DFT results

With MACE-MPA-0 (machine-learned potential), we obtain for hexagonal Zr$_3$Ti$_3$Ge$_2$As (space group P$\bar{6}$2m, hexagonal) a lowest zone-center optical phonon frequency (negative if imaginary) of 121.8 cm-1.

With DFT-PBEsol, we obtain for monoclinic Ga$_5$P$_3$As$_2$ (space group Cm, monoclinic) (at 3 GPa) a lowest zone-center optical phonon frequency (negative if imaginary) of 67.68 cm-1, an average electronic part of the relative permittivity of 11.35 and a n$_{avg}$ (long-wavelength limit, mean over directions) of 3.369.

Calculations on monoclinic TaWMo$_2$ (space group C2/m, monoclinic) with SevenNet-0 (machine-learned potential) yield a lowest zone-center optical phonon frequency (negative if imaginary) of 72.05 cm-1.

With HSEsol, we obtain for tetragonal Cr$_2$Mn$_3$Al (space group P4/mmm, tetragonal) (-1.5% biaxial strain in the (001) plane) a lowest zone-center optical phonon frequency (negative if imaginary) of 165.8 cm-1.